Calculated properties

Within DFT-PBEsol, a freestanding sheet of In5GaTe2Se4 is found to have an average nearest-neighbor distance of 2.637 angstrom, a vertical height h between the lowest and highest atoms of 5.761 angstrom, a cell parameter a of 4.051 angstrom, a length of lattice vector b of 21.01 angstrom, a mean bond length at the Se site for 3-fold coordination of 2.627 angstrom and a mean bond length at the Te site for 3-fold coordination of 2.786 angstrom.
wurtzite zinc(II) oxide(10-10) (space group P6_3mc) (8.5 Å film) was studied in DFT-PBE, where its average nearest-neighbor distance equals 1.922 angstrom, its z_max − z_min of the slab's atomic positions equals 6.618 angstrom and its shortest interatomic distance d_min equals 1.864 angstrom.
The (110) surface of molybdenum monocarbide (MoC) (space group F-43m) (8.2 Å film) was studied in DFT-PBEsol, where its average nearest-neighbor distance equals 1.960 angstrom, its z_max − z_min of the slab's atomic positions equals 6.942 angstrom and its shortest interatomic distance d_min equals 1.918 angstrom.
Within DFT-r2SCAN, B3 aluminum antimonide(110) (6.5 Å film) is found to have an average nearest-neighbor distance of 2.666 angstrom, a z_max − z_min of the slab's atomic positions of 4.870 angstrom and a shortest interatomic distance d_min of 2.654 angstrom.
The (0001) surface of Sr3CrN3 (space group P63/m) (5.3 Å film) was studied in DFT-PBE (remark: doubtful), where its average nearest-neighbor distance equals 2.089 angstrom, its z_max − z_min of the slab's atomic positions equals 2.588 angstrom and its shortest interatomic distance d_min equals 1.729 angstrom.
Tl3Br2I(11-20) (space group P-6m2) (9.1 Å film) was studied in DFT-PBEsol, where its average nearest-neighbor distance equals 3.118 angstrom, its z_max − z_min of the slab's atomic positions equals 6.850 angstrom and its shortest interatomic distance d_min equals 3.039 angstrom.
The (100) surface of Sc5AlN6 (space group C2/m) (19.9 Å film) was studied in DFT-PBEsol, where its average nearest-neighbor distance equals 2.153 angstrom, its z_max − z_min of the slab's atomic positions equals 17.53 angstrom and its shortest interatomic distance d_min equals 2.088 angstrom.
Within DFT-PBEsol, the (11-20) surface of barium disilicide (BaSi2) (space group P6/mmm) (8.2 Å film) is found to have an average nearest-neighbor distance of 2.725 angstrom, a z_max − z_min of the slab's atomic positions of 6.711 angstrom and a shortest interatomic distance d_min of 2.367 angstrom.
fluorite-type nickel disilicide(110) (5.7 Å film) was studied in DFT-PBEsol, where its average nearest-neighbor distance equals 2.317 angstrom, its z_max − z_min of the slab's atomic positions equals 3.928 angstrom and its shortest interatomic distance d_min equals 2.289 angstrom.
Within DFT-PBE, a film with its surfaces parallel to the (001) planes of Ni2GeSi (about 12 Å thick (on the ordered crystal's own axes), with Sn for the outermost Ge) is found to have an average nearest-neighbor distance of 2.334 angstrom, a vertical height h between the lowest and highest atoms of 11.19 angstrom and a substituent–host nearest-neighbor distance in the film of 2.605 angstrom.
Si3C2Ge(100) (space group Imm2) (7.8 Å film) was studied in DFT-PBEsol, where its average nearest-neighbor distance equals 1.960 angstrom, its z_max − z_min of the slab's atomic positions equals 7.874 angstrom and its shortest interatomic distance d_min equals 1.810 angstrom.
Within DFT (LDA), the (001) surface of Ni3Sn4 (space group C2/m) (5.0 Å film) is found to have an average nearest-neighbor distance of 2.506 angstrom, a z_max − z_min of the slab's atomic positions of 2.938 angstrom and a shortest interatomic distance d_min of 2.488 angstrom.
The (0001) surface of Cu3Sn (space group P63/mmc) (4.2 Å film) was studied in DFT (LDA), where its average nearest-neighbor distance equals 2.544 angstrom, its z_max − z_min of the slab's atomic positions equals 2.487 angstrom and its shortest interatomic distance d_min equals 2.482 angstrom.
Within DFT-PBE, the (10-10) surface of dinickel germanide (Ni2Ge) (space group P6_3/mmc) (10.5 Å film) is found to have an average nearest-neighbor distance of 2.382 angstrom, a z_max − z_min of the slab's atomic positions of 9.388 angstrom and a shortest interatomic distance d_min of 2.256 angstrom.
Ru3Co2NiAl6(10-10) (space group P-3m1) (10.7 Å film) was studied in DFT-PBEsol, where its average nearest-neighbor distance equals 2.467 angstrom, its z_max − z_min of the slab's atomic positions equals 9.511 angstrom and its shortest interatomic distance d_min equals 2.362 angstrom.
A freestanding sheet of carbon (C) (space group R-3m) (2 layers) was studied in rVV10, where its average nearest-neighbor distance equals 1.426 angstrom, its vertical height h between the lowest and highest atoms equals 3.611 angstrom and its avg. interlayer spacing equals 3.611 angstrom.
A film with its surfaces parallel to the (0001) planes of CaMg2Sb2 (about 8 Å thick, with Cd for the outermost Mg) was studied in DFT-PBEsol, where its average nearest-neighbor distance equals 2.844 angstrom, its vertical height h between the lowest and highest atoms equals 4.869 angstrom and its substituent–host nearest-neighbor distance in the film equals 2.736 angstrom.
SnGeO4(100) (space group Cmmm) (9.7 Å film) was studied in DFT-PBEsol, where its average nearest-neighbor distance equals 1.910 angstrom, its z_max − z_min of the slab's atomic positions equals 9.162 angstrom and its shortest interatomic distance d_min equals 1.805 angstrom.
Within DFT-PBEsol, the (001) surface of Ni3Sb4 (space group C2/m) (5.2 Å film) is found to have an average nearest-neighbor distance of 2.537 angstrom, a z_max − z_min of the slab's atomic positions of 3.396 angstrom and a shortest interatomic distance d_min of 2.508 angstrom.
A film with its surfaces parallel to the (110) planes of barium chloride (BaCl2) (about 10 Å thick, with Pb for the outermost Ba) was studied in DFT-PBE, where its average nearest-neighbor distance equals 2.929 angstrom, its vertical height h between the lowest and highest atoms equals 7.631 angstrom and its substituent–host nearest-neighbor distance in the film equals 2.831 angstrom.
AlCu(001) (space group C2/m) (21.6 Å film) was studied in DFT-PBE, where its average nearest-neighbor distance equals 2.530 angstrom, its z_max − z_min of the slab's atomic positions equals 20.12 angstrom and its shortest interatomic distance d_min equals 2.447 angstrom.
The (001) surface of RbLiF2 (space group C2/c) (11.6 Å film) was studied in DFT-PBEsol, where its average nearest-neighbor distance equals 2.045 angstrom, its z_max − z_min of the slab's atomic positions equals 10.50 angstrom and its shortest interatomic distance d_min equals 1.746 angstrom.
A freestanding sheet of WMoSe4 (space group Pmmn) (2 layers) was studied in rev-vdW-DF2, where its average nearest-neighbor distance equals 2.538 angstrom, its vertical height h between the lowest and highest atoms equals 9.921 angstrom and its avg. interlayer spacing equals 6.564 angstrom.
hexagonal Laves phase CaMg2(10-10) (16.1 Å film) was studied in DFT-PBEsol, where its average nearest-neighbor distance equals 3.213 angstrom, its z_max − z_min of the slab's atomic positions equals 14.52 angstrom and its shortest interatomic distance d_min equals 3.035 angstrom.
GaBP2(11-20) (space group R3m) (3.5 Å film) was studied in DFT (LDA), where its average nearest-neighbor distance equals 1.964 angstrom, its z_max − z_min of the slab's atomic positions equals 2.491 angstrom and its shortest interatomic distance d_min equals 1.845 angstrom.
The (11-20) surface of 15R-ZnS (space group R3m) (3.8 Å film) was studied in DFT-PBEsol, where its average nearest-neighbor distance equals 2.234 angstrom, its z_max − z_min of the slab's atomic positions equals 2.227 angstrom and its shortest interatomic distance d_min equals 2.234 angstrom.
Within PBE+D3(BJ), a sheet of MoSSe (space group P-3m1) (3 layers) is found to have an average nearest-neighbor distance of 2.446 angstrom, a vertical height h between the lowest and highest atoms of 15.75 angstrom and an avg. interlayer spacing of 6.256 angstrom.
Within DFT-PBE, B20 ruthenium monosilicide(001) (7.1 Å film) is found to have an average nearest-neighbor distance of 2.428 angstrom, a z_max − z_min of the slab's atomic positions of 5.490 angstrom and a shortest interatomic distance d_min of 2.418 angstrom.
ReCoP(010) (space group Pnma) (7.6 Å film) was studied in DFT-PBE, where its average nearest-neighbor distance equals 2.251 angstrom, its z_max − z_min of the slab's atomic positions equals 5.875 angstrom and its shortest interatomic distance d_min equals 2.183 angstrom.
The (010) surface of Ge2N2O (space group Cc) (10.8 Å film) was studied in DFT-PBEsol, where its average nearest-neighbor distance equals 1.797 angstrom, its z_max − z_min of the slab's atomic positions equals 9.867 angstrom and its shortest interatomic distance d_min equals 1.734 angstrom.
MgZn(001) (space group C2/m) (13.8 Å film) was studied in DFT-PBE, where its average nearest-neighbor distance equals 2.772 angstrom, its z_max − z_min of the slab's atomic positions equals 12.16 angstrom and its shortest interatomic distance d_min equals 2.669 angstrom.
Within DFT-PBE, CsRbI2(11-20) (space group R-3m) (8.1 Å film) is found to have an average nearest-neighbor distance of 3.730 angstrom, a z_max − z_min of the slab's atomic positions of 5.412 angstrom and a shortest interatomic distance d_min of 3.660 angstrom.